* the reaction Rh(acac)(cod)* → Rh(cod)* + acac* on Rh(211), acac: acetylacetonate, cod: 1,5-cyclooctadiene: rev-vdW-DF2 (remark: this method missed its lab check; DFT didn't follow the whole path) activation barrier relative to the adsorbed reactant 0.29 eV, E<sub>TS</sub> − E(gas-phase reactant) -2.65 eV